Computed values

Compound & Symmetry & Case & Method & Result \\
\hline
RuIr3 & P63/mmc & (0001) surface, 10.9 Å film & optB88-vdW & density of states within about 0.2 eV of the Fermi energy 1.216 states/eV per atom \\
CeS$_2$ (cerium disulfide) & P4/nmm & - & optB86b-vdW & density of states within about 0.4 eV of the Fermi energy 2.690 states/eV per atom \\
SnRhZrLi & F$\bar{4}$3m & Co incorporated on the Rh sublattice, 1 in 8 & GGA-PBEsol & substitutional energy 1.06 eV \\
Mo$_2$W$_4$C$_3$ & Cm & - & r²SCAN & a 5.230 Å; b-axis length 9.039 Å; unit-cell edge length c 4.744 Å; density 14.27 g/cc; average nearest-neighbour interatomic distance 2.100 Å; ∠(a, c) of the conventional cell 90.08 deg \\
WTa$_2$ZrC$_4$ & I$\bar{4}$m2 & neutral W vacancy, 32-atom cell & r²SCAN & avg. 1NN radial relaxation around the defect (+ outward, − inward) 0.091 Å; largest host-atom relaxation distance 0.115 Å \\
Ga2TeSe & P-1 & neutral Te vacancy (site 2 of 2), 32-atom cell, from the pure elements & rVV10 & defect formation energy 2.25 eV \\
(10$\bar{1}$1)-oriented Au$_2$Pd surface & R$\bar{3}$m & 13.5 Å film & r²SCAN & specific surface energy 1.35 J/m^2 \\
Ga$_4$CuNi$_3$Ca$_2$ & P$\bar{4}$m2 & neutral Ni vacancy (5-fold site), 30-atom cell, from the pure elements & r²SCAN & defect formation energy 0.76 eV \\